Calculated properties

| compound | space group | case | theory | remark | result |
|---|---|---|---|---|---|
| zinc-blende GaSb | F4̄3m | Sn dopant on a Sb site, on 1 of 16 sublattice sites | r2SCAN | doubtful | total spin moment ms of the cell 0.000 μ_B; maximum site-projected spin moment 0.000 μ_B |
| monoclinic ordered In₀.₈Ga₀.₂P | Cm | Pb dopant on an In site (site 4 of 4), on 1 of 12 sublattice sites | r2SCAN | doubtful | total spin moment ms of the cell 0.377 μ_B; maximum site-projected spin moment 0.056 μ_B |
| orthorhombic Mg1 O3 Si1 | Imm2 | Al dopant on a Si site (site 1 of 2), on 1 of 6 sublattice sites | PBE | doubtful | total spin moment ms of the cell 0.962 μ_B |
| β-Ga2O3 | C2/m | Sn substituting for Ga (4-fold site), 12.5% Sn | PBEsol | doubtful | total spin moment ms of the cell 0.138 μ_B; maximum site-projected spin moment 0.033 μ_B |
| trigonal Mo2 S7 Se1 W2 | P3m1 | Br dopant on a Se site, on 1 of 4 sublattice sites | PBE+D3(BJ) | doubtful | total spin moment ms of the cell 0.245 μ_B; maximum site-projected spin moment 0.046 μ_B |
| monoclinic Mn1 Rb2 Te2 | C2/c | neutral Mn vacancy, calculated in a cell of 30 atoms | PBEsol | - | total spin moment ms of the cell 23 μ_B; maximum site-projected spin moment 4.078 μ_B |
| 2H delafossite CuInO₂ | - | Pb dopant on an In site, on 1 of 8 sublattice sites | PBE0 | doubtful | total spin moment ms of the cell 0.500 μ_B; maximum site-projected spin moment 0.095 μ_B |
| Mn2SSe | R-3m | neutral Se vacancy, 28-atom cell | PBEsol | - | total spin moment ms of the cell 0.016 μ_B; maximum site-projected spin moment 3.879 μ_B |